Calculated properties

[r2SCAN+U] HoMnO3 (holmium manganite) (space group Pnma, No. 62): crystallographic density Dx = 7.93 g/cm^3, signed distance to the hull of all other phases (positive above) = 13 meV atom⁻¹
[RPBE] NiCuSb2 (space group P-3m1, No. 164), (10-10) surface: N adsorption energy (RPBE) = 1.95 eV
[GW (G₀W₀@r2SCAN)] Na3CuO2 (space group Ibam, No. 72), start: r²SCAN: calculated band-gap energy = 2.9 eV
[r²SCAN] ordered InTe0.5Se0.5 (space group Pm, No. 6): B0 = 17 GPa
[r²SCAN] LaSb3O9 (space group Cmcm, No. 63), (110) surface: γ_surf = 1.4 J/m2
[r²SCAN] NiSbSe (space group P213, No. 198), (100) surface (remark: on (100), N next to Sb, H to Ni): r2SCAN activation energy for dissociation of adsorbed NH3 = 1.77 eV, r2SCAN activation energy for NH3 dissociation from the gas phase = 1.20 eV, r2SCAN energy of NH3 fragments coadsorbed on neighboring sites = 0.70 eV, DFT-r2SCAN transition-state energy for bond cleavage in NH3 = 1.201 eV
[G0W0 with spin-orbit coupling] Li2Sn2S3 (space group C2/m, No. 12): calculated band-gap energy = 1.0 eV
[GGA-PBEsol] La16MnPd31B32C16 (space group I-42m, No. 121): formation energy = -0.5 eV/atom
[r2SCAN+rVV10] BiGaTe2 (space group R3m, No. 160): cell volume per atom = 33 Å³/atom
[r2SCAN+rVV10] PbPtTe (space group P213, No. 198): B0 = 98 GPa
[HSE] ordered Mg0.2Zn0.8S (space group I-4, No. 82): calculated smallest direct gap = 3.64 eV
[r²SCAN] Pd4Te (space group Fdd2), (100) surface: γ_surf = 1.0 J/m2